Simulation summary

crystal, space group, theory, result, observed
HgS, P63mc, DFT-PBEsol, bulk modulus B0 60 GPa, "HgS (α (cinnabar), P3121): bulk modulus 19.4 GPa (298 K)"
W2Si3, I4/mmm, DFT-r2SCAN, D_calc 10.98 g cm⁻³; mean nearest-neighbour (NN) spacing 2.600 angstrom; a-axis lattice constant 3.158 angstrom; c-axis lattice parameter 13.70 angstrom; average distance from the Si site to its 10 nearest neighbors 2.639 angstrom, -